When LiOsF6 (R-3) is calculated with DFT-r2SCAN (remark: without LO-TO splitting), the highest zone-center phonon is 690 cm-1.
When SeS (C2) is calculated with r2SCAN+rVV10 and r2SCAN, the largest longitudinal e is 0.32 C/m², the largest longitudinal d is 29.9 pC/N, the size of hydrostatic d is 12.0 pC/N, the largest longitudinal g is 413 mV m/N, the largest thickness coupling k2 is 8.0 % and the largest shear thickness coupling k2 is 16.9 %.
When CuNiF5 (P-1) is calculated with r2SCAN+U, the energy above hull is 102 meV/atom and the density is 4.21 g/cm³.
When Mg14CdZnO16 (Pmmm) (300 K) is calculated with DFT-r2SCAN, the cubic forces at classical thermal displacements percent of harmonic is 13 and the four phonon percent of heat carrying phonons scattering is 4.